Calculated properties

| Formula | Space group | System | Method | Remark | Result |
|---|---|---|---|---|---|
| CsFe2Se3 | Cmcm | (130) face, top layer Se, then Se | r²SCAN+rVV10 | - | moment within spheres of topmost atoms (Fe) 3.20 μB |
| CuP10 | P-1 | selenium-for-phosphorus substitution, site 2i at 0.25 0.91 0.55 | HSE | - | transition level above valence band (+1/0) 1.40 eV; transition level below conduction band (+1/0) 0.28 eV; transition level above valence band (0/-1) 1.55 eV; transition level below conduction band (0/-1) 0.12 eV |
| LiNbO2 | P63/mmc | interstitial hydrogen | r²SCAN with HSE06 band edges | - | unpaired electrons (charge +1) 0.00; unpaired electrons (charge 0) 1; unpaired electrons (charge -1) 0.00 |
| Mo15S19 | P63/m | dilute Y solute on Mo's site | r²SCAN | with a chemical potential of 0.0 eV for the replaced atom | heat of solution from its element -2.84 eV |
| AgMg2AlSe4 | I-42m | scandium-for-magnesium substitution | r²SCAN+rVV10 with HSE06 band edges | further charges may be stable | unpaired electrons (charge +1) 0.00; unpaired electrons (charge 0) 1 |
| ordered In0.75Al0.25As | P-43m | V_Al migration, ion charge: 3, path: the easiest | r²SCAN+rVV10 on a learned potential's paths | - | migration barrier by its own sites alone 2.69 eV |
| KMo2O2Cl7 | C2/c | (001) face, top layer Cl, then Cl | r²SCAN+U+rVV10 | - | surface energy 0.17 J/m2 |
| rock-salt CaSe | Fm-3m | (100) face, top layer CaSe, then CaSe, from the bulk band edges | HSE | - | ionization energy 5.17 eV |
| CoCl2 | R-3m | - | HSE | - | calculated layer band gap 4.22 eV |
| ordered Sr0.8Ca0.2O | I4/m | oxygen vacancy, site 2b at 0 0 0.5 | r²SCAN with HSE06 band edges | further charges may be stable | unpaired electrons (charge +2) 0.00; unpaired electrons (charge +1) 1; unpaired electrons (charge 0) 0.00 |
| Na2ZrI6 | R-3 | - | HSE | - | calculated layer band gap 2.94 eV |
| FeB-type TiSi | - | Ag at infinite dilution | r²SCAN | it replaces Si; with a chemical potential of -0.59 eV for the replaced atom | heat of solution from its element 2.00 eV |